{"compound": "RhCl₃ on Rh(211)", "method": "detailed balance with unit sticking on r2SCAN+rVV10//rev-vdW-DF2", "remark": "the same calculation in rev-vdW-DF2 missed its lab check on binding energies; some starts fell apart, so it may be short-lived; the slab's lower magnetic state isn't used", "log10 of the desorption rate constant in s⁻¹ at 200 °C": -52.3, "log10 of the desorption rate constant in s⁻¹ at 300 °C": -40.1, "log10 of the desorption rate constant in s⁻¹ at 400 °C": -31.5}
{"compound": "gas-phase reaction HN(CH3)2 + Si(OCH3)(OSiH3)3 → CH3OH + Si(OSiH3)3(N(CH3)2)", "system": "second reactant: a molecular model of a methoxy group; surface modeled: silica", "method": "transition-state theory with Eckart tunneling on PBE0-D3(BJ)//ωB97X-D3(BJ)", "remark": "not checked against measurements", "log10 rate constant (cm3 molecule-1 s-1, 100 °C, high-P limit)": -30.2, "log10 rate constant (cm3 molecule-1 s-1, 200 °C, high-P limit)": -27.5, "log10 rate constant (cm3 molecule-1 s-1, 300 °C, high-P limit)": -25.6, "log10 rate constant (cm3 molecule-1 s-1, 400 °C, high-P limit)": -24.3}
{"compound": "clean Si(111)-2×2 with adatoms", "system": "band of the Si-H stretch of SiH bonded to four Si (one mode per cell) at the reacting site after the step BH3(g) → BH2* + H* (at an adatom and the nearest rest atom (bare Si and bare Si)), cell area 1.5 nm²", "method": "r2SCAN+rVV10", "remark": "the product may have lower forms", "average length of the stretching bonds [Å]": 1.497, "interatomic force constant along the bond axis, from the Cartesian Hessian [eV/Å²]": 15.9}
{"compound": "polar orthorhombic (Pca21) ZrO2 with Ba on 3.12% of the cation sites and compensating vacancies on 1.56% of the O sites", "system": "stress-free, one quasi-random Zr31BaO63 cell, uniform polarization reversal with oxygen crossing the cation planes, through Pbcm", "method": "r2SCAN", "remark": "the same calculation in r2SCAN+rVV10 missed its lab check; real films switch at far lower fields", "forward intrinsic coercive field (maximum-slope estimate from the switching path) [MV/cm]": 14.9, "intrinsic coercive field for backward switching, from the steepest slope of the energy path [MV/cm]": 14.9}
{"compound": "bare Ru(0001) surface", "system": "reaction Ru(dmbd)(CO)3 → C9H9O3Ru* + H* (by C-H scission; Ru(dmbd)(CO)3 = tricarbonyl(2,3-dimethylbutadiene)ruthenium) at a full inhibitor layer of pyridine (bound by pyridine → pyridine*; 2.5 per nm²), 1.57 nm² slab cell, gas phase at 10 Pa", "method": "transition-state theory on r2SCAN+rVV10", "remark": "not checked against measurements; assumes that the H is carried off; with estimated vibrations", "log10 of the net rate per site in s⁻¹ at 150 °C, for this reaction in the absence of competing ones": -16.3, "log10 of the net rate per site in s⁻¹ at 250 °C, for this reaction in the absence of competing ones": -13.8, "log10 of the net rate per site in s⁻¹ at 350 °C, for this reaction in the absence of competing ones": -12.0}
{"compound": "aqueous Si(CH₂SiH₃)₂F-CH₂SiH₃ + HF reaction (Si-C cleavage, SiC or SiCO cluster model)", "system": "explicit solvation by 3 further H2O, 1 mol dm⁻³ etchant, by an associative mechanism", "method": "r2SCAN-D4/SMD//B3LYP-D4", "remark": "this method missed its lab check; the change with temperature is unreliable", "common logarithm of the transition-state theory (TST) rate per bond per second in 1 molar etchant at 80 °C": -10.9}
{"compound": "the Al vacancy on Al-terminated D022 Al3Hf(112)", "system": "top atoms shifted to the lowest form found in the cut's own cell", "method": "r2SCAN", "remark": "not checked against measurements; its lowest form is Hf vacancy plus Hf on Al's site", "Vineyard pre-exponential factor of the jump rate along [11-1] [THz]": 85, "abs(ν‡), imaginary mode at the transition state, along [11-1] [THz]": 3.8}
{"compound": "B-doped layered hexagonal Al₀.₇₅Sc₀.₂₅N (8.33% of cation sites, layers held flat)", "system": "pinned to the wurtzite polymorph's (0001) surface mesh, biaxial in-plane strain of +3%, cation disorder from a single Al₃₂Sc₁₂B₄N₄₈ SQS", "method": "r2SCAN+rVV10", "effective number of nearest neighbors of N": 3.5, "mean interatomic distance from N to its bonded neighbors [Å]": 1.875}
{"compound": "Ta₂Be", "space_group": "I4/mcm, No. 140", "method": "r2SCAN + SOC", "remark": "not checked against measurements", "squared Drude plasma frequency (ħω_p)² along a [eV²]": 15.3, "c-axis Drude plasma energy squared [eV²]": 21.6}
{"compound": "gas-phase reaction HfCp2Cl2 + B(OH)(OSiH3)2 → Hf(OB(OSiH3)2)CpCl2 + CpH", "system": "second reactant: a molecular model of boron's hydroxyl; surface modeled: silica", "method": "ωB97X-D3(BJ)", "r_Hf–O (new bond in product 1) [Å]": 1.94, "Hf-O Mayer BO (bond formed, product 1)": 0.99, "q_Hirshfeld(Hf) in product 1 [e]": 0.65, "r(H–C) for the bond formed in the second product [Å]": 1.11, "Mayer bond order of the second product's new hydrogen–carbon bond": 0.92}
{"compound": "TiN", "space_group": "Fm-3m, No. 225", "system": "nickel on the titanium sublattice at the γus configuration for (110) slip by 1/2[1-10]", "method": "r2SCAN", "remark": "not checked against measurements; the reference site may not be converged; the guest's magnetic state differs between sites", "E_seg at the site nearest the fault plane, negative for binding [eV]": -0.787}
{"compound": "ZnInGaO4", "space_group": "R3m", "system": "V on Zn's site, ordered model, charge +3, no free-carrier scattering, 1e20 defects/cm³", "method": "r2SCAN + T-matrix and Boltzmann transport", "remark": "this method missed its lab check on dopants that give free carriers; the defect's scattering is probably a little low; the real, disordered material conducts heat much less well", "average phonon-defect scattering rate at 0.5 THz [ns⁻¹]": 0.13, "average phonon-defect scattering rate at 1 THz [ns⁻¹]": 2.4, "average phonon-defect scattering rate at 1.5 THz [ns⁻¹]": 20, "average phonon-defect scattering rate at 2 THz [ns⁻¹]": 200, "average phonon-defect scattering rate at 3 THz [ns⁻¹]": 85, "average phonon-defect scattering rate at 4 THz [ns⁻¹]": 120}
{"compound": "gaseous AsH2(SMe)", "system": "name: (methanethiolato)arsine", "method": "ωB97M-V//ωB97X-D3(BJ)", "remark": "not checked against measurements", "vertical IE [eV]": 9.01, "ionization energy (adiabatic) [eV]": 8.61, "adiabatic electron affinity EA_ad [eV]": 0.06, "VDE of the anion [eV]": 1.23}
{"compound": "freestanding ZrO₂ membrane with (101) faces and 8 cation layers, derived from the polar oIII polymorph (Pca2_1)", "system": "polar c axis, in-plane lattice parameters relaxed, as-cut surface areas, clean surfaces, faces labeled by the as-cut polarization", "method": "r2SCAN+rVV10", "remark": "this method missed its lab check; the film left that phase as it relaxed, and what it became depends on the search", "(d_1,2 − d_bulk)/d_bulk for cation planes numbered from the +P face [%]": -11.3, "(d_2,3 − d_bulk)/d_bulk for cation planes numbered from the +P face [%]": 2.1, "(d_3,4 − d_bulk)/d_bulk for cation planes numbered from the +P face [%]": 7.3, "(d_4,5 − d_bulk)/d_bulk for cation planes numbered from the +P face [%]": -2.6, "(d_5,6 − d_bulk)/d_bulk for cation planes numbered from the +P face [%]": 5.2, "(d_6,7 − d_bulk)/d_bulk for cation planes numbered from the +P face [%]": 10.2}
{"compound": "TaC", "space_group": "Fm-3m, No. 225", "system": "Ti_Ta, Δμi ≤ 0 and vacancy E_f ≥ 0 as the only bounds on the rich limits, no limits from other compounds", "method": "r2SCAN", "remark": "not checked against measurements", "E_sol(Ti), Ta-rich, μ_Ti = E_bulk(Ti) [eV]": -1.94, "E_sol(Ti), C-rich, μ_Ti = E_bulk(Ti) [eV]": -2.57}
{"compound": "Al-adatom-stabilized clean AlN(000-1)-(2×2) surface", "system": "reaction NH3(g) → NH2* + H* (dissociative adsorption; NH2 goes to the Al adatom and H to the N rest atom) at an adatom and the nearest rest atom (bare Al and bare N), 1.00 nm² surface cell", "method": "r2SCAN+rVV10", "remark": "not checked against measurements", "adsorption energy before reaction, E(adsorbed) − E(separated) [eV]": -1.90, "reaction energy ΔE, separated reactants → product [eV]": -3.17}
{"compound": "gas-phase reaction CH3I → CH3 + I", "method": "a collision-limit estimate on CCSD(T)//PBE0-D3(BJ)", "remark": "not checked against measurements", "log10 of an upper bound on the high-pressure rate constant in s⁻¹ at 200 °C": -9.1, "log10 of an upper bound on the high-pressure rate constant in s⁻¹ at 300 °C": -4.6, "log10 of an upper bound on the high-pressure rate constant in s⁻¹ at 400 °C": -1.5}
{"compound": "isolated system of one neutral xenon atom and one neutral cesium atom", "system": "b = 0 trajectory on the lowest electronic state found, as a function of relative translational energy", "method": "scalar-relativistic PBE0", "remark": "not checked against measurements", "apsis of the collision at 1000 eV [Å]": 0.756, "apsis of the collision at 3000 eV [Å]": 0.540}
{"compound": "interstitial O near the interface of amorphous HfO2 on amorphous In3GaZn2O8", "system": "5.8 Å into the amorphous In3GaZn2O8 from interface 2, bonded to 1 O at charge +2, bonded to 1 Ga + 2 In + 1 Zn at charge -2", "method": "TASK", "remark": "one site in one model; a metastable level in HSE06; the glass itself may hold the carrier; includes a wider rearrangement of the stack; the defect moves or rebonds away from this site; not converged with the cell's size; the same calculation in HSE06 missed its lab check", "(+2/+1) charge transition level above the VBM of amorphous In₃GaZn₂O₈ [eV]": 0.78}
{"compound": "the gas-phase dissociative ionization e⁻ + MoCpBr → MoBr⁺ + Cp + 2 e⁻", "method": "ωB97M-V//ωB97X-D3(BJ)", "remark": "not checked against measurements; unsure, as CCSD(T) disagrees", "reaction threshold energy from thermochemistry at 0 K [eV]": 11.73}
{"compound": "sublimation 1/2 Ga2(tBu)4(C2H6NO)2(s) → GaC10H24NO(g) (C2H6NO has SMILES CN(C)[O-])", "system": "P-1 molecular crystal with 2 formula units in the primitive unit cell", "method": "r2SCAN+rVV10//rev-vdW-DF2", "remark": "the same calculation in rev-vdW-DF2 missed its lab check on differences between like compounds", "E_sub (no ZPE or thermal corrections) [kJ/mol]": 151.3, "heat of sublimation at 298 K (approximated as static energy − 2RT) [kJ/mol]": 146.3}
{"compound": "aqueous conversion of [Ce(NH3)(H2O)8]³⁺ (tricapped trigonal prismatic, doublet) to [Ce(NH3)(H2O)7]³⁺ (square antiprismatic, doublet)", "system": "balancing H2O in the liquid state", "method": "r2SCAN-D4/SMD//B3LYP-D4 with no outer waters", "remark": "not checked against measurements; Ce's f orbital was held fixed, which can move it by several kJ/mol", "ΔG°(25 °C) [kJ/mol]": -3.0}
{"compound": "dipolar dissociation (DD) channel e⁻ + WHF₅ → F⁻ + [WHF₄]⁺ + e⁻ (gas phase)", "method": "ωB97M-V//ωB97X-D3(BJ)", "remark": "not checked against measurements", "reaction threshold energy from thermochemistry at 0 K [eV]": 9.93}
{"compound": "gas-phase reaction Al(tBu)3 → AlH(tBu)2 + Me2C=CH2", "method": "PBE0-D3(BJ)", "magnitude of the imaginary frequency at the transition state [cm-1]": 715, "r‡(C···H), breaking [Å]": 1.712, "r‡(Al···C), breaking [Å]": 2.198, "Al-H distance of the forming bond at the TS [Å]": 1.669}
{"compound": "Sn on Zn's site with added H near the interface of amorphous Al2O3 on amorphous InGaZn4O7", "system": "0.3 Å into the amorphous InGaZn4O7 from interface 1", "method": "r2SCAN", "remark": "one site in one model; the glass itself may hold the carrier; its depth differs with its charge; the same calculation in HSE06 missed its lab check", "(+3/+1) charge transition level above the VBM of amorphous InGaZn₄O₇ [eV]": 1.12}
{"compound": "hydrogenated amorphous silicon nitride (SiN:H) with 20% H (modelled as Si44N62H26)", "system": "reaction Si-H + H2O → Si-OH + H2 of one molecule with one Si-H bond, at one 1.48 Å bond picked for a low transition state, with the attacked Si bonded to 1 H and 3 N, and the leaving H to 1 Si", "method": "PBE0-D3(BJ) on r2SCAN+rVV10 geometries", "remark": "the same calculation in r2SCAN+rVV10 missed its lab check on reaction energies; the glass is a bond-switching model", "reaction energy ΔE (from the isolated molecule and bare glass, byproduct released as gas, negative if favorable) [eV]": -1.10}
{"compound": "amorphous InGaZnO_x (In/Ga/Zn molar ratio 1/4/1)", "system": "Ga atom (bonded to 4 O; to 5 O without the defect; 3.50 Å from the defect) at interstitial H (charge -1; as H on metal; nearest metals Zn at 1.6 Å, Ga at 1.8 Å, Ga at 2.7 Å, Ga at 3.4 Å and Ga at 3.4 Å)", "method": "r2SCAN", "remark": "such values missed their lab check; a learned potential made the glass; usually not the lowest form at this charge", "quadrupole interaction constant C_Q of the ⁷¹Ga nucleus [MHz]": -14.9, "ηQ": 0.52}
{"compound": "a free-standing (100) film of 8 cation layers cut from tetragonal (P42/nmc) HfO2", "system": "indexed on a 3.6 × 3.6 × 5.2 Å cell, with 4 H2O taken up on each face per 37 Å² cell", "method": "r2SCAN+rVV10", "remark": "not checked against measurements; it may have no barrier to the lower form; some molecules are loosely bound and turn easily; sensitive to the arrangement of H; only metastable", "size of the vacuum-level shift from one face to the other [eV]": 0.58}
{"compound": "N on O's site in amorphous In-Ga-Zn oxide (In:Ga:Zn = 3:1:1)", "system": "at an O site originally bonded to Ga at 1.83 Å, In at 2.07 Å, In at 2.20 Å", "method": "HISS", "remark": "a learned potential made the glass; not checked against measurements, and a related check on crystals missed; a single hole may be bound too weakly; one site in one model", "(0/+) level's depth below the conduction band minimum [eV]": 1.30, "(-/0) level's depth below the conduction band minimum [eV]": 0.37, "(0/+) level relative to the valence band maximum [eV]": 1.77, "(-/0) level relative to the valence band maximum [eV]": 2.70}
{"compound": "amorphous Si3N4 with 4.3 NH2 and 4.3 NH per nm²", "system": "reaction [C4H7O2]* + MoO2Cl2 → Cl* + [C4H7O2]MoO2Cl at a full inhibitor layer of butanoic acid (bound by nPrCOOH + NH2* → C4H7O2* + NH3; 4.3 per nm²), less one molecule per cell,, 1.16 nm² cell, gas at 10 Pa", "method": "transition-state theory on HSE06-D3(BJ)//r2SCAN+rVV10", "remark": "not checked against measurements; an unconfirmed saddle; its edge-sharing tetrahedra may be unusually reactive; one patch of a glass that a learned potential made; the slab has a lower form; with estimated vibrations", "log10 of the net rate per site in s⁻¹ at 250 °C, for this reaction in the absence of competing ones": -7.9, "log10 of the net rate per site in s⁻¹ at 400 °C, for this reaction in the absence of competing ones": -6.3, "log10 of the net rate per site in s⁻¹ at 550 °C, for this reaction in the absence of competing ones": -5.3}
{"compound": "the Σ33 (225)[1-10] symmetric tilt grain boundary in fcc Ir", "method": "r2SCAN", "largest interstitial void radius, measured to the nearest nucleus [Å]": 2.16}
{"compound": "zinc-blende GaSb", "space_group": "F-43m", "system": "interstitial B, with the pure elements as reservoirs", "method": "HSE06", "remark": "an unsure finite-size correction; a lower state may be missing; the guest may have taken a host atom's site; not checked against measurements", "formation energy (EF = Eg/2) [eV]": 3.78, "preferred defect charge q with the electron chemical potential at mid-gap [e]": 1, "defect formation energy at the valence band maximum (q = +1) [eV]": 3.34}